Calculated properties

Calculations on a Zn atom (neighbours O at 1.97, 2.10, 2.12 and 2.14 Å; H at 1.65 Å; nearest metal Zn at 2.67 Å; 1.65 Å from the defect) at an O vacancy holding one H (charge -1; as H on metal; the missing O was bonded to 1 In and 3 Zn; nearest metals In at 1.6 Å, Zn at 2.0 Å, Zn at 2.0 Å, Zn at 2.2 Å and Zn at 3.1 Å) in amorphous In-Ga-Zn-O (In:Ga:Zn = 2:1:3) with r²SCAN (remark: such values missed their lab check; a learned potential made the glass; it may ionize in a larger cell; metals trap two of the electrons, and in HSE06 such forms are almost never as stable as charge +1) yield a ⁶⁷Zn quadrupole coupling C_Q (eQV_zz/h) of -23.2 MHz and a η_Q of 0.71. With LAK on r2SCAN geometries, we obtain for a Zn atom (bonded to 4 O; 3.44 Å from the defect) at an O vacancy holding one H (charge -1; as H on metal; the missing O was bonded to 2 In, 1 Ga and 1 Zn; nearest metals Ga at 2.1 Å, In at 2.2 Å, Zn at 2.2 Å, In at 2.4 Å and Zn at 3.2 Å) in amorphous In-Ga-Zn oxide (In:Ga:Zn = 1:3:2) (remark: such values missed their lab check; a learned potential made the glass; it may ionize in a larger cell; metals trap two of the electrons, and in HSE06 such forms are almost never as stable as charge +1) a ⁶⁷Zn quadrupole coupling C_Q (eQV_zz/h) of 24.7 MHz. With r²SCAN, we obtain for a Zn atom (bonded to 4 O; 2.91 Å from the defect) at interstitial H (charge -1; as H on metal; nearest metals In at 1.8 Å, Zn at 2.7 Å, In at 2.8 Å, Zn at 2.9 Å and Zn at 2.9 Å) in amorphous In-Zn mixed oxide with a molar In-to-Zn ratio of 1:5 (remark: such values missed their lab check; a learned potential made the glass; usually not the lowest form at this charge; includes a lasting rearrangement of the glass) a ⁶⁷Zn quadrupole coupling C_Q (eQV_zz/h) of 7.3 MHz and a η_Q of 0.41. With r²SCAN, we obtain for a Zn atom (bonded to 4 O at 1.96 to 2.03 Å) in amorphous Ga-Zn mixed oxide with a molar Ga-to-Zn ratio of 1:5 (pristine structure from quench run 3) (remark: such values missed their lab check; a learned potential made the glass) a ⁶⁷Zn quadrupole coupling C_Q (eQV_zz/h) of -22.3 MHz and a η_Q of 0.39. Calculations on a Zn atom (bonded to 4 O; 3.07 Å from the defect) at an O vacancy (charge 0; the missing O was bonded to 1 In and 3 Zn; nearest metals Zn at 1.6 Å, Zn at 1.8 Å, Zn at 1.8 Å, In at 2.6 Å and Zn at 3.1 Å) in amorphous In-Zn oxide (In:Zn = 1:3) with r²SCAN (remark: such values missed their lab check; a learned potential made the glass; the sign means little, as η is near 1) yield a ⁶⁷Zn quadrupole coupling C_Q (eQV_zz/h) of 24.1 MHz and a η_Q of 0.90. With r²SCAN, we obtain for a Zn atom (bonded to 4 O at 1.92 to 2.11 Å) in amorphous In-Zn oxide (In:Zn = 1:2) (defect-free, quenched sample 5) (remark: such values missed their lab check; a learned potential made the glass) a ⁶⁷Zn quadrupole coupling C_Q (eQV_zz/h) of 24.6 MHz and a η_Q of 0.59. Calculations on a Zn atom (bonded to 4 O; 3.81 Å from the defect) at an O vacancy (charge +2; the missing O was bonded to 1 Ga and 3 Zn; nearest metals Zn at 1.7 Å, Zn at 2.4 Å, Ga at 2.4 Å, Zn at 3.0 Å and Ga at 3.3 Å) in amorphous In-Ga-Zn-O (In:Ga:Zn = 1:1:2) with LAK on r2SCAN geometries (remark: such values missed their lab check; a learned potential made the glass; includes a lasting rearrangement of the glass) yield a ⁶⁷Zn quadrupole coupling C_Q (eQV_zz/h) of -13.9 MHz. With r²SCAN, we obtain for a Zn atom (bonded to 3 O; to 4 O without the defect; 2.42 Å from the defect) at an O vacancy (charge 0; the missing O was bonded to 3 In and 1 Zn; nearest metals In at 1.8 Å, In at 2.1 Å, Zn at 2.4 Å, In at 2.4 Å and Ga at 2.9 Å) in amorphous In-Ga-Zn-O (In:Ga:Zn = 3:1:1) (remark: such values missed their lab check; a learned potential made the glass) a ⁶⁷Zn quadrupole coupling C_Q (eQV_zz/h) of 53.7 MHz and a η_Q of 0.48. With HSE06 on r2SCAN geometries, we obtain for a Zn atom (bonded to 4 O; 3.70 Å from the defect) at an O vacancy holding two H (charge +2; as one H on metal and a hydroxyl; the missing O was bonded to 2 Ga and 1 Zn; nearest metals Ga at 1.5 Å, Zn at 2.4 Å, Ga at 2.5 Å, Zn at 3.1 Å and Zn at 3.3 Å) in amorphous Ga-Zn mixed oxide with a molar Ga-to-Zn ratio of 1:1 (remark: such values missed their lab check; a learned potential made the glass; the sign means little, as η is near 1) a ⁶⁷Zn quadrupole coupling C_Q (eQV_zz/h) of 20.0 MHz. Calculations on a Zn atom (neighbours O at 1.85, 1.86, 2.13 and 2.15 Å; nearest metal Zn at 2.77 Å; 2.11 Å from the defect) at an O vacancy (charge +2; the missing O was bonded to 1 In and 2 Zn; nearest metals Zn at 2.0 Å, Zn at 2.1 Å, In at 2.2 Å, Zn at 3.4 Å and Zn at 3.6 Å) in amorphous In-Zn oxide (In:Zn = 1:1) with r²SCAN (remark: such values missed their lab check; a learned potential made the glass) yield a ⁶⁷Zn quadrupole coupling C_Q (eQV_zz/h) of -39.0 MHz and a η_Q of 0.22. Calculations on a Zn atom (bonded to 4 O at 1.87 to 2.09 Å) in amorphous In-Ga-Zn oxide (In:Ga:Zn = 1:4:1) (defect-free, quenched sample 5) with r²SCAN (remark: such values missed their lab check; a learned potential made the glass) yield a ⁶⁷Zn quadrupole coupling C_Q (eQV_zz/h) of 25.9 MHz and a η_Q of 0.62. Calculations on a Zn atom (bonded to 4 O at 1.95 to 2.04 Å) in amorphous Ga-Zn mixed oxide with a molar Ga-to-Zn ratio of 1:2 (pristine structure from quench run 7) with HSE06 on r2SCAN geometries (remark: such values missed their lab check; a learned potential made the glass) yield a ⁶⁷Zn quadrupole coupling C_Q (eQV_zz/h) of 20.2 MHz.